baddeleyite (ZrO₂), N–H defect pair (N_O–Hᵢ), charge -1, spin 1/2, on the O site with 3 Zr at a mean 2.09 Å, about C1 symmetry, nucleus: Zr with 7 O at 2.05 to 2.30 Å, 5.77 Å from the atom with the most spin; HSE06 (remark: this charge is never the stable one); Voronoi spin population of the atom: 0.010 electrons; s-projected spin magnetization within the atom's PAW sphere: 0.002 electrons; integrated d spin density inside the atomic PAW sphere: 0.008 electrons
a free-standing (101) film of 6 cation layers cut from tetragonal (P42/nmc) HfO2, indexed on a 3.6 × 3.6 × 5.2 Å cell, bare, doped with 2 N for O and 1 O vacancy per 45 Å² cell, dopants in the second cation layer; LDA on r2SCAN+rVV10 geometries (remark: not checked against measurements; the doped film is only metastable); dissolution energy of N from NH₃ with formation of H₂O: 2.366 eV per N; change in the vacuum level difference across the slab relative to the undoped slab (surface closer to the dopants minus surface farther away): -0.92 eV
diamond cubic Si, N interstitial (Nᵢ), neutral charge state with 1 unpaired electron; PBEsol (partly with r2SCAN force constants) + T-matrix (remark: not checked against measurements; leaves out scattering by the defect's spin or reorientation; from a small supercell, whose images affect the defect strongly); phonon frequency at the scattering resonance: 2.4 THz
gaseous Sn(O)Me2, name: dimethyloxotin; ωB97X-D3(BJ); Sn Hirshfeld charge: 0.66 e; O Hirshfeld charge: -0.53 e; q_Hirshfeld per Me ligand: -0.07 e